* ScRu₄B₄ (space group I4₁/acd, tetragonal): r²SCAN optical dielectric constant (real part, 633 nm) 7.3, imaginary permittivity ε″ at 633 nm 29
* K₂NaLiSe₂ (space group Ibam, orthorhombic): r2SCAN+rVV10 shifted to the HSE06 gap direct absorption onset at α = 1 μm⁻¹ 3.36 eV, computed excess of the optical onset over the energy gap 0.05 eV, direct absorption onset at α = 10 μm⁻¹ 4.22 eV, direct optical absorption coefficient α at λ = 589 nm 0.00 per μm, ideal solar cell efficiency for a 0.5 μm thick absorber with direct absorption only 1.9 %
* Co₃Pd (space group I4/mmm, tetragonal): r²SCAN computed E_gap 0.0 eV
* AcAgCr₂O₈ (space group P3̄m1, trigonal): r2SCAN shifted to the HSE06 gap direct absorption onset at α = 1 μm⁻¹ 3.08 eV, computed excess of the optical onset over the energy gap 0.01 eV, direct absorption onset at α = 10 μm⁻¹ 3.20 eV, direct optical absorption coefficient α at λ = 589 nm 0.00 per μm, ideal solar cell efficiency for a 0.5 μm thick absorber with direct absorption only 3.5 %
* Nb3CuAl3Si2 (space group P-62m): r²SCAN zz component of the Si electric-field-gradient tensor in its principal axis system -1.56 ×10²¹ V/m², ηQ(Si) 0.00
* BaNb4O5F (space group P4/mmm): r²SCAN bare Drude plasma energy 3.02 eV, lowest unscreened intraband plasma energy over electric-field directions 0.41 eV, lowest plasmon energy 2.50 eV, interband transition threshold 0.65 eV, transparency window width above the plasmon energy 0.00 eV, total solar absorptance of an opaque surface 58 %
* Cu₂Mn₃TiS₈ (space group R3̄m, rhombohedral): r2SCAN + spin-orbit coupling spin magnetization 0.52 T
* Na₂CeUS₄ (space group P2/m, monoclinic): r²SCAN Ce 5d orbital occupancy per atom 1.7, Ce 4f orbital occupancy per atom 1.2, DOS-weighted average of E − E_VBM over occupied Ce 4f states -0.70 eV, U 6d orbital occupancy per atom 2.0, U 5f orbital occupancy per atom 3.1, DOS-weighted average of E − E_VBM over occupied U 5f states -0.60 eV
* Ni₂PtIn (space group P4/mmm, tetragonal): r²SCAN total DOS at the Fermi energy calculated with SOC 0.59 per eV per atom
* K₃BeF₅ (space group I4/mcm, tetragonal): r²SCAN electron effective mass mn* (density of states) 0.56 m_e, Nc at 300 K 1e+19 per cm³, energy of the next conduction band above the lowest one 2.66 eV, hole effective mass mh* 6.5 m_e, m*_DOS,h 26 m_e, valence band effective density of states Nv at 300 K 3.3e+21 per cm³
* HfNbGe₂Sb₂ (space group P4mm, tetragonal), recoil-free γ-ray resonance absorption by antimony-121: r²SCAN mean IS (vs. InSb) 0.60 mm/s
* LiAcIr2Ga2 (space group P-3m1): r²SCAN plasma frequency 4.91 eV, root-mean-square Fermi velocity 7.30 ×10⁵ m/s, bulk resistivity × electron mean free path 15.7 ×10⁻¹⁶ Ω m², lowest plasma frequency ωp 4.18 eV, maximum plasma energy ħω_p 5.23 eV, ρλ product along the best axis 13.7 ×10⁻¹⁶ Ω m²